We ran r2SCAN+rVV10 on H2O (space group Cmc2_1) and found that its magnetic moment is 0.0 μB per atom. When Hg2SnF4 (space group I4/mmm) is calculated with r2SCAN, the magnetic moment is 0.0 μB per atom. When Zr2NbMoCl2 (space group P4mm) is calculated with vdW-DF3-opt2, the magnetic moment is 0.0 μB per atom. When MoZn2 (space group Cmcm) is calculated with r2SCAN, the magnetic moment is 0.0 μB per atom.